First-principles data

| compound | symmetry | theory | result |
|---|---|---|---|
| ScHf5Zr2 | Fmm2 | r2SCAN | Fermi-level density of states g(EF) in the presence of SOC 0.63 per eV per atom; cohesion energy calculated with SO coupling 5.66 eV per atom |
| κ-CoMo₄Hf₉ | - | r2SCAN | Fermi-level density of states g(EF) in the presence of SOC 0.86 per eV per atom |
| Au₆Cu₆Sc | Immm | r2SCAN | Fermi-level density of states g(EF) in the presence of SOC 0.37 per eV per atom |
| ZnAuAgZr | F4̄3m | r2SCAN | Fermi-level density of states g(EF) in the presence of SOC 0.35 per eV per atom |
| PtRuLa₂ | P4/mmm | r2SCAN | Fermi-level density of states g(EF) in the presence of SOC 0.27 per eV per atom; cohesion energy calculated with SO coupling 5.36 eV per atom |
| AuPdNb | I4mm | r2SCAN | Fermi-level density of states g(EF) in the presence of SOC 0.72 per eV per atom |
| Ac4RhPtBr2 | P2/m | r²SCAN+rVV10 | Fermi-level density of states g(EF) in the presence of SOC 0.53 per eV per atom |
| NaBiRhO4 | Imma | r2SCAN | Fermi-level density of states g(EF) in the presence of SOC 0.27 per eV per atom |
| PaScNa₂Se₄ | P2/m | r2SCAN | Fermi-level density of states g(EF) in the presence of SOC 0.44 per eV per atom |
| Rh₄Ni₂Hf₂B | I4/mmm | r2SCAN | Fermi-level density of states g(EF) in the presence of SOC 0.54 per eV per atom; cohesion energy calculated with SO coupling 6.19 eV per atom |
| Sn₂PdMg₄ | Cmmm | r2SCAN | Fermi-level density of states g(EF) in the presence of SOC 0.31 per eV per atom |
| Ba2RhPtGa | P4/nmm | r2SCAN | Fermi-level density of states g(EF) in the presence of SOC 0.49 per eV per atom |
| Fe₅Ta | Cmmm | r2SCAN | Fermi-level density of states g(EF) in the presence of SOC 0.51 per eV per atom; cohesion energy calculated with SO coupling 5.09 eV per atom |
| NiPtAu2 | P4mm | r2SCAN | Fermi-level density of states g(EF) in the presence of SOC 0.73 per eV per atom |
| Zr5Bi2 | C2/c | r2SCAN | Fermi-level density of states g(EF) in the presence of SOC 0.89 per eV per atom |
| InZnPt₂Ba | I4̄m2 | r2SCAN | Fermi-level density of states g(EF) in the presence of SOC 0.46 per eV per atom |